unfunctionalized (10-10) face of ZnO in the wurtzite structure, surface Zn atom (bonded to 3 O, and to Br of the adsorbate; level with the adsorbate-free surface's top heavy atom; Zn-O 1.89 to 1.99 Å, Zn-adsorbate Br 2.59 Å) beside reacted HBr (split into Br (on Zn) and H (on O)), coverage 0.75 per nm² by r2SCAN ΔSCF on r2SCAN+rVV10 geometries (remark: its lab check passed, but had no case like this; other products may be lower) => E_B(Zn 2p3/2) − E_B(substrate Zn 2p3/2) 0.33 eV, initial-state Zn 2p3/2 chemical shift referenced to the substrate signal 0.24 eV, Zn 2p3/2 XPS shift due to final-state effects, measured from the substrate's own peak 0.09 eV
adsorbate-free Cu(110), Zn atom (in C2H5Zn; bonded to C, and to 5 Cu of the surface) of the adsorbed product of the step ZnEt2 → ZnEt* + Et*, coverage 0.93 per nm² by r2SCAN ΔSCF on r2SCAN+rVV10 geometries (remark: not checked against measurements; the product may have lower forms) => work-function-corrected Zn 2p3/2 core-level shift relative to Zn bonded to 2 C in gaseous ZnEt2 (adsorbate-free surface Φ added) -2.90 eV, initial-state part of the Zn 2p3/2 shift (relative to Zn bonded to 2 C in gaseous ZnEt2, after adding the adsorbate-free surface's work function) 0.49 eV, final-state (screening) part of the Zn 2p3/2 shift (relative to Zn bonded to 2 C in gaseous ZnEt2, after adding the adsorbate-free surface's work function) -3.39 eV
α-cristobalite SiO2(101) surface with 2.4 OSi(CH3)3 and 2.4 OH groups per nm², Zn atom (in a molecule with no bond to the surface; bonded to 2 C) of intact adsorbed ZnEt2, coverage 0.61 per nm² by r2SCAN ΔSCF on r2SCAN+rVV10 geometries (remark: not checked against measurements; one of several forms of this termination) => chemical shift of the Zn 2p3/2 binding energy relative to Zn bonded to 2 C in gaseous ZnEt2 -1.64 eV, initial-state part of the Zn 2p3/2 shift (relative to Zn bonded to 2 C in gaseous ZnEt2) -0.72 eV, final-state (screening) part of the Zn 2p3/2 shift (relative to Zn bonded to 2 C in gaseous ZnEt2) -0.92 eV
hydroxylated monoclinic HfO2(001), with 7.6 bridging OH per nm², Zn atom (in C2H5Zn; bonded to C, and to 3 O of the surface) of the adsorbed product of the step O-H* + ZnEt2 → O-ZnEt* + C2H6, coverage 0.95 per nm² by r2SCAN ΔSCF on r2SCAN+rVV10 geometries (remark: not checked against measurements; the product may have lower forms) => chemical shift of the Zn 2p3/2 binding energy relative to Zn bonded to 2 C in gaseous ZnEt2 -2.06 eV, initial-state part of the Zn 2p3/2 shift (relative to Zn bonded to 2 C in gaseous ZnEt2) -1.07 eV, final-state (screening) part of the Zn 2p3/2 shift (relative to Zn bonded to 2 C in gaseous ZnEt2) -0.99 eV